Calculated properties

compound & symmetry & case & theory & remark & result \\
\hline
Zn6K2O7 & P42/mnm & -0.8% biaxial strain in the (001) plane & HSE06@PBE & - & computed E_gap 2.60 eV \\
Al2GaSc2P5 & Imm2 & - & DFT (LDA) & - & volume per atom 21.6 Å³/atom \\
TiSi4C5 & I-4m2 & - & DFT-PBE & - & elastic stiffness constant C13 127.8 GPa; elastic stiffness constant C33 345.7 GPa; elastic stiffness constant C44 91.94 GPa; ν (Hill average) 0.269; polycrystalline longitudinal sound velocity 10.18 km s⁻¹; polycrystalline shear wave velocity 5.727 km s⁻¹ \\
Mg6S4SeTe & P3m1 & - & HSE06+D3(BJ)-ATM & - & computed direct band gap 2.097 eV \\
TaNbC2 & Pm & - & PET-OMAD-S (machine-learned potential) & - & formation energy from the elements -0.16 eV atom⁻¹ \\
AlGa3N4 & R-3m & - & r2SCAN+rVV10 & - & volume per atom 9.0 Å³/atom \\
AlGaInP3 & P3m1 & - & r2SCAN+rVV10 & - & directionally averaged hole effective mass (harmonic mean) 0.274 mₑ \\
MoTiS4 & P2/m & +2% biaxial strain in the (001) plane & PBE+D3(BJ) & - & near-Fermi-level density of states (DOS, window half-width ≈ 0.2 eV) 0.600 states/eV per atom; E(ε) − E(0) 7.178 meV per atom; average in-plane stress (tensile positive) 3.264 GPa \\
NiPt3GeSi3 & Pm & - & DFT-PBEsol & - & smallest first-neighbour distance of germanium 2.383 Å; longest center-to-vertex distance in the Ge coordination polyhedron 2.780 Å \\
Al4GaP5 & I-4 & - & GFN1-xTB (tight binding) & - & volume per atom 21.6 Å³/atom \\
Hg3S2Se & P3m1 & - & MACE-MPA-0 (machine-learned potential) & - & elastic stiffness constant C44 11.49 GPa; ν (Hill average) 0.361; polycrystalline longitudinal sound velocity 2.944 km s⁻¹; polycrystalline shear wave velocity 1.374 km s⁻¹; Debye temperature ΘD from the average sound velocity 150.9 K \\
MoWS3Se & P3m1 & -1.5% biaxial strain in the (0001) plane & GFN1-xTB (tight binding) & doubtful: it relaxed to a cell whose proportions differ from the given one's by over 8% & volume per atom 17.3 Å³/atom \\
CuSrSb & P63/mmc & - & PBEsol+D3(BJ) & - & near-Fermi-level density of states (DOS, window half-width ≈ 0.2 eV) 0.082 states/eV per atom \\
NaLiCl2 & P4/mmm & - & B3LYP & - & computed direct band gap 7.167 eV \\
ZrTiN2Cl2 & Pmm2 & - & DFT-r2SCAN & doubtful & directionally averaged hole effective mass (harmonic mean) 0.511 mₑ \\
La2Si2O7 & P21/m & - & DFT-r2SCAN & without LO-TO splitting & top zone-centre optical mode 1026 cm⁻¹ \\